| Compound | Space group | Theory | Electrons per atom (filled shells, Al 3p) | Band centre from the Fermi level (filled shells, Al 3p) [eV] | Electrons per atom (filled shells, Ge 4s) | Band centre from the Fermi level (filled shells, Ge 4s) [eV] | Electrons per atom (filled shells, Ge 4p) | Band centre from the Fermi level (filled shells, Ge 4p) [eV] |
|---|---|---|---|---|---|---|---|---|
| Sr$_3$AlGe$_2$ | Pnma, No. 62 | r2SCAN | 2.4 | -2.89 | 1.6 | -8.01 | 3.9 | -1.67 |